DFT results

LDA run on MnCr2TaO8 (100) surface [Cmmm], thickness t = 9.5 Å (remark: not the ground state) finished: density of states within about 0.2 eV of the Fermi level = 0.473 states/eV per atom, spin polarisation near the Fermi level = 82.16 %, largest spin moment on one atom = 3.611 μB
TM run on gamma-BeCu (110) surface, thickness t = 3.8 Å (remark: doubtful) finished: density of states within about 0.2 eV of the Fermi level = 0.465 states/eV per atom
WC run on Ca2PdAu (010) surface [P21/m], thickness t = 4.5 Å (remark: doubtful) finished: density of states within about 0.2 eV of the Fermi level = 0.532 states/eV per atom
PBEsol run on Ti2MoNi (110) surface [P4/mmm], thickness t = 4.4 Å finished: density of states within about 0.2 eV of the Fermi level = 1.253 states/eV per atom
r2SCAN run on NbW4Mo (100) surface [C2/m], thickness t = 7.8 Å finished: density of states within about 0.2 eV of the Fermi level = 0.758 states/eV per atom
r²SCAN+D3(BJ)-ATM run on FeSi-type PdGa (001) surface, thickness t = 14.6 Å finished: density of states within about 0.2 eV of the Fermi level = 0.261 states/eV per atom
r2SCAN run on HfTiVSe6 [Cm] finished: density of states within about 0.2 eV of the Fermi level = 0.390 states/eV per atom, spin polarisation near the Fermi level = 61.35 %, largest spin moment on one atom = 1.464 μB
WC run on ScHfAu4, (010) film, about 9 Å thick ({100} on the underlying tetragonal axes), with Ag for the outermost Au finished: density of states within about 0.2 eV of the Fermi level = 0.461 states/eV per atom
LDA run on BaCaSn, film, in (001) orientation,, approx. thickness 10 Å, Pd instead of the outermost Ba finished: density of states within about 0.2 eV of the Fermi level = 0.593 states/eV per atom
N12 run on LuAlSi [Cmcm] finished: density of states within about 0.2 eV of the Fermi level = 0.278 states/eV per atom
HSE06 run on Ru2CuAl3 [Cmmm], (010) surface, 18.7 Å film finished: density of states within about 0.2 eV of the Fermi level = 0.252 states/eV per atom
r²SCAN+D3(BJ) run on TaW6 (10-10) surface [R-3], thickness t = 6.8 Å finished: density of states within about 0.2 eV of the Fermi level = 0.812 states/eV per atom
r2SCAN run on Nb2WMo4 [Fmm2] finished: density of states within about 0.2 eV of the Fermi level = 0.520 states/eV per atom
rev-vdW-DF2 run on MgHfZn [P4/nmm] finished: density of states within about 0.2 eV of the Fermi level = 0.547 states/eV per atom
r2SCAN run on Fe2Ir3 [R-3m], (10-11) surface, 9.2 Å film finished: density of states within about 0.2 eV of the Fermi level = 0.991 states/eV per atom, spin polarisation near the Fermi level = -15.67 %, largest spin moment on one atom = 3.284 μB
HSEsol run on Ni2SeTe2 [P-1], (100) surface, 10.9 Å film finished: density of states within about 0.2 eV of the Fermi level = 0.392 states/eV per atom
vdW-DF3-opt2 run on BaCaZn (100) surface [I4mm], thickness t = 13.5 Å finished: density of states within about 0.2 eV of the Fermi level = 1.068 states/eV per atom
r2SCAN run on Hf2Al (100) surface [I4/mcm], thickness t = 10.1 Å finished: density of states within about 0.2 eV of the Fermi level = 0.761 states/eV per atom
PBEsol run on CoAg [P3m1] finished: density of states within about 0.2 eV of the Fermi level = 0.579 states/eV per atom, mean Fermi velocity = 4.734 10⁵ m/s, spin polarisation near the Fermi level = -47.56 %, largest spin moment on one atom = 1.776 μB
PBEsol run on Yb3Co (100) surface [Pnma], thickness t = 14.3 Å finished: density of states within about 0.2 eV of the Fermi level = 7.423 states/eV per atom
SCAN+rVV10 run on SrCa2Ga2 [I4/mmm] finished: density of states within about 0.2 eV of the Fermi level = 0.793 states/eV per atom
WC run on Mg8LaSb6 (10-11) surface [R-3], thickness t = 13.3 Å finished: density of states within about 0.2 eV of the Fermi level = 0.368 states/eV per atom
PBEsol run on MnP-type WP [Pnma], (110) surface, 4.2 Å film finished: density of states within about 0.2 eV of the Fermi level = 0.522 states/eV per atom
r²SCAN+rVV10 run on LaScNi2Si2 (11-20) surface [P-3m1], thickness t = 8.2 Å finished: density of states within about 0.2 eV of the Fermi level = 0.530 states/eV per atom
r2SCAN run on IrSb [P63/mmc], (11-20) surface, 8.0 Å film (remark: doubtful) finished: density of states within about 0.2 eV of the Fermi level = 0.528 states/eV per atom
PBEsol run on Cu5Al, film, in (10-10) orientation,, thickness ≈ 8 Å, indexed as {11-20} in the underlying hexagonal cell, Ru substituted for the outermost Cu finished: density of states within about 0.2 eV of the Fermi level = 0.829 states/eV per atom
r2SCAN run on rhodium monoarsenide (RhAs), film, in (100) orientation,, approx. thickness 11 Å, Sb instead of the outermost As finished: density of states within about 0.2 eV of the Fermi level = 0.608 states/eV per atom
HSE06 run on MgYAuAg [F-43m], (110) surface, 4.9 Å film finished: density of states within about 0.2 eV of the Fermi level = 0.779 states/eV per atom
PBEsol run on Mo2RhNi [I4/mmm] finished: density of states within about 0.2 eV of the Fermi level = 0.949 states/eV per atom, mean Fermi velocity = 3.506 10⁵ m/s
r2SCAN run on ScCoH3 (100) surface [Cmcm], thickness t = 5.2 Å finished: density of states within about 0.2 eV of the Fermi level = 0.203 states/eV per atom, spin polarisation near the Fermi level = 23.33 %, largest spin moment on one atom = 1.372 μB
MGGAC run on Pd2Te3 (10-11) surface [R-3c], thickness t = 8.6 Å finished: density of states within about 0.2 eV of the Fermi level = 0.478 states/eV per atom
r²SCAN+SOC run on La3GeS2 [P-3m1] finished: density of states within about 0.2 eV of the Fermi level = 0.393 states/eV per atom